Computed values

crystal; symmetry; case; theory; remark; result
ZnRh5Mg4; P4/mmm; (110) facet, 4.3 Å film; GGA-PBEsol; -; E_vac − EF 3.94 eV
TeSe3O; P1; substitutional Bi impurity at the Se site (Bi_Se) (site 4 of 6), 1 in 18; TM; doubtful: it includes the strain energy of another functional's geometry; energy of substitution 0.75 eV
Zn5Ir2La5; -; thin film exposing the (100) face, about 12 Å thick (on the ordered crystal's own axes); GGA-PBEsol; -; computed band gap 0.00 eV
FeTlBr4; Pnna; (001) facet, 10.1 Å film; HISS; not the ground state; maximum local spin moment 4.080 Bohr magnetons
UCs2Br6; Fm-3m; -; PBEsol+U; doubtful: the cells may be in different spin or electronic states, so their differences needn't come from the stated change; maximum local spin moment 1.988 Bohr magnetons
AlGa2P3; Cm; neutral Al self-interstitial (Al_i), 36-atom cell, from the pure elements; MS1; doubtful: it includes the strain energy of another functional's geometry; E_f 4.65 eV
Sn2Si2CGe3; Cmm2; -; HSE06 hybrid DFT; -; computed gap between the highest occupied and lowest unoccupied levels 0.178 eV
MnCuTlSe2; I-4m2; substitutional In impurity at the Mn site (In_Mn), 1 in 5; HSE06 hybrid DFT; "not the ground state; doubtful: it includes the strain energy of another functional's geometry"; energy of substitution 1.93 eV
Mo4Ta5; I4/mmm; -; GGA-PBEsol; -; bulk modulus B 239 GPa
Sc2C; P-3m1; substitutional Mg impurity at the Sc site (Mg_Sc), 1 in 18; r2SCAN meta-GGA; -; "unit cell dimension a 3.321 Å; c 5.645 Å; mean distance between the dopant and its 3 nearest neighbours 2.336 Å; change in cell volume per atom -0.380 %"
Cu7Al3; C2/m; -; GGA-PBEsol; -; average volume per atom 12.2 Å3/atom
Cs2GeAs2; Ibam; neutral missing Ge atom (v_Ge), 30-atom cell; HISS; -; "computed widest DOS gap near the Fermi level EF 0.442 eV; computed gap between the highest occupied and lowest unoccupied levels 0.064 eV; net spin magnetic moment per cell 4 Bohr magnetons; maximum local spin moment 0.486 Bohr magnetons"
Ca2PN3; Cmce; (001) surface, 16.8 Å film; HISS; doubtful: it includes the strain energy of another functional's geometry; γ_surf 1.27 J m⁻²
TeSe2; C2; Ga substituting for Te, 1 in 8; r2SCAN+rVV10; doubtful: it includes the strain energy of another functional's geometry; energy of substitution -0.63 eV
Ir3Co5; I4/mmm; neutral Co-on-Ir antisite (next to 8 Co and 4 Ir), 32-atom cell, Ir-rich; r2SCAN meta-GGA; -; E_f -0.42 eV
Zn3CuSc3Si2; P-62m; (10-10) facet, 22.1 Å film; BEEF-vdW; doubtful: it includes the strain energy of another functional's geometry; γ_surf 1.62 J m⁻²
Ni4Pt4CoFe; P4mm; (110) facet, 3.8 Å film; GGA-PBEsol; doubtful; spin polarization ratio near the Fermi energy -55.38 %
B5P2AsSb2; P1; -; GGA-PBEsol; -; "transverse elastic wave velocity in the polycrystal 4.856 km/s; ΘD (elastic) 656.6 K"
Pt3CoFe2; P2/m; -; EAM (force field); -; average volume per atom 12.8 Å3/atom
In2Sc2S; R-3m; -; PET-MAD-S 1.6 (machine-learned potential); -; "Hill-averaged shear modulus GH 24.69 GPa; polycrystalline Young's modulus (Hill) 65.69 GPa; elastic constant C11 105.3 GPa; elastic constant C12 23.77 GPa; elastic constant C13 46.39 GPa; elastic constant C33 158.4 GPa"
SnCdGe2O7; Imma; substitutional Cu impurity at the Cd site (Cu_Cd), 1 in 4; GGA-PBEsol; -; "net spin magnetic moment per cell 1 Bohr magnetons; maximum local spin moment 0.596 Bohr magnetons"
InScYN3; P4/nmm; (100) facet, 6.6 Å film; HSE06 hybrid DFT; -; computed direct gap Eg,dir 1.501 eV
Ti2NbSr3O9; P-3m1; neutral missing O atom (v_O) (next to 2 Ti), 30-atom cell; r2SCAN meta-GGA; -; "average displacement of first-nearest-neighbor atoms away from the defect site 0.037 Å; displacement d_max of the most displaced host atom 0.190 Å"
Al3Zn4MgCa2; C222; substitutional Si impurity at the Al site (Si_Al) (5-fold site), 1 in 9; r2SCAN meta-GGA; doubtful: it includes the strain energy of another functional's geometry; energy of substitution -0.36 eV
Mo2W4Ta3; P-3m1; (10-10) facet, 7.8 Å film; SCAN+rVV10; doubtful: it includes the strain energy of another functional's geometry; γ_surf 3.67 J m⁻²
PdIrGe2; Pmn2_1; -; GGA-PBEsol; -; bulk modulus B 176 GPa
chalcopyrite InAgS2; -; substitutional Na impurity at the In site (Na_In), 1 in 8; mBEEF; doubtful: it includes the strain energy of another functional's geometry; energy of substitution 1.41 eV
La2NiSb; Pnma; (010) surface, 11.2 Å film; HSE06 hybrid DFT; -; E_vac − EF 3.10 eV
ScO; R-3m; (11-20) facet, 13.1 Å film; DFT-LDA; doubtful: it includes the strain energy of another functional's geometry; γ_surf 1.39 J m⁻²
B2AsP; P-4m2; neutral missing B atom (v_B), 32-atom cell, from the pure elements; r2SCAN+rVV10; doubtful: it includes the strain energy of another functional's geometry; E_f 3.41 eV
Pb4SSe3; C2/m; -; PET-MAD-S 1.6 (machine-learned potential); -; average volume per atom 28.8 Å3/atom
D022 Pd3Ta; I4/mmm; substitutional Ir impurity at the Ta site (Ir_Ta), 1 in 9; MS-PBEl; doubtful: it includes the strain energy of another functional's geometry; energy of substitution 2.46 eV